First-principles data

Q: What does PBEsol give for InGaP2 (space group P3m1)?
A: The formation energy from the elements is -0.27 eV atom⁻¹.